Calculated properties

- 2H-WSSe (P63mc, No. 186), 2D form, 2-layer stack: r²SCAN (remark: doubtful) ionization potential 4.49 eV
- YLuCl6 (C2), sheet, 3 layers: PBE+D3(BJ) ionization potential 8.16 eV
- ordered W0.5Mo0.5Se2, 2D form: PW91 ionization potential 5.15 eV
- Gd2O3, (0001) film, about 12 Å thick, with Se for the outermost O: GGA-PBEsol ionization potential 6.26 eV
- alpha-quartz GeO2(0001) slab (P3221, No. 154), 9.6 Å thin film: LDA ionization potential 8.58 eV
- LiIO3 (P63), (10-10) surface, 18.7 Å film: WC ionization potential 6.45 eV
- 3C-SiC(110) slab, d_slab = 12.3 Å, hydrogen termination: GGA-PBE ionization potential 5.08 eV
- ordered In0.5Ga0.5N(11-20) slab (P3m1, No. 156), 8.4 Å thin film: GGA-PBEsol ionization potential 5.46 eV
- GeSb2Te4, 2D form: r²SCAN (remark: doubtful) ionization potential 5.28 eV
- ordered GaTe0.5Se0.5 (R3m, No. 160), 2D form, 2-layer stack: PBE+D3(BJ) (remark: doubtful) ionization potential 4.79 eV
- orthorhombic tridymite (SiO2) (C2221, No. 20), (110)-oriented surface, 4.4 Å thin film: revPBE ionization potential 7.94 eV [observed: SiO2 (amorphous): ionisation energy 9.4 eV]
- BiSb3Te6, neutral Te vacancy defect (site 1 of 6) in a sheet, calculated in a cell of 20 atoms: GGA-PBEsol (remark: doubtful) ionization potential 4.79 eV
- Ge (P43212), (001) surface, 3.6 Å film, hydrogen-capped: GGA-PBE ionization potential 5.76 eV
- ZrPt3Se8, 2D form: GGA-PBEsol ionization potential 5.38 eV
- GaAlN2 (P3m1), (11-20) surface, 6.2 Å film: HSE06@PBE ionization potential 6.67 eV
- corundum-type In2O3(0001) slab, 4.9 Å thin film: GGA-PBE ionization potential 5.58 eV [observed: In2O3 (Ia-3): ionisation energy 8.15 eV]
- ordered Sb2Se1.5Te1.5 (Pm, No. 6), 2D form, 2-layer stack: PBE+D3(BJ) (remark: doubtful) ionization potential 4.43 eV
- ordered Sn0.5Si0.5O2(010) slab (Cmmm, No. 65), 16.1 Å thin film: HSE06@PBE ionization potential 8.44 eV
- K4ZnP2(11-20) slab (R-3m, No. 166), 8.5 Å thin film: LAK ionization potential 2.91 eV
- ordered Sr0.5Ca0.5H2(100) slab (Pmn21, No. 31), 9.3 Å thin film: GGA-PBE ionization potential 4.34 eV
- Sc2InAlN4 (R-3m), (11-20) surface, 7.9 Å film: r²SCAN ionization potential 4.02 eV
- rock-salt BaO(110) slab, 6.0 Å thin film: GGA-PBEsol ionization potential 2.55 eV [observed: BaO (Fm-3m): ionisation energy 5 eV (photoemission threshold)]
- ordered AlP0.5Sb0.5(11-20) slab (R3m, No. 160), 8.2 Å thin film: GGA-PBEsol ionization potential 5.16 eV
- CsCl-type RbI (Pm-3m), (110) surface, 12.3 Å film: HSE ionization potential 5.63 eV [observed: RbI (Fm-3m): ionisation energy 7.12 eV (photoelectric threshold)]
- pyrite-type OsSe2(001) slab, 5.9 Å thin film: GGA-PBEsol ionization potential 4.81 eV
- Sr2HfSnO6(100) slab (I4/m, No. 87), 5.6 Å thin film: r2SCAN+D3(BJ) ionization potential 5.62 eV
- PbSb2O6-type CaSb2O6(11-20) slab (P-31m, No. 162), 8.0 Å thin film: HSE ionization potential 8.31 eV
- ordered Sr0.5Ca0.5TiO3(100) slab (I-42m, No. 121), 5.5 Å thin film: GGA-PBE ionization potential 5.58 eV
- 2H-MoTe2, 2D form, 3-layer stack: rev-vdW-DF2 ionization potential 4.99 eV [observed: MoTe2 (P63/mmc): ionisation energy 4.9 eV ((0001) face, photoemission)]
- Sc2O3(11-20) slab (R3m, No. 160), 10.2 Å thin film: GGA-PBEsol ionization potential 5.30 eV
- zinc-blende BP(110) slab (F-43m, No. 216), 9.6 Å thin film: WC ionization potential 5.41 eV
- LaSbTe (P4/nmm), (100) surface, 4.4 Å film: GGA-PBEsol ionization potential 4.89 eV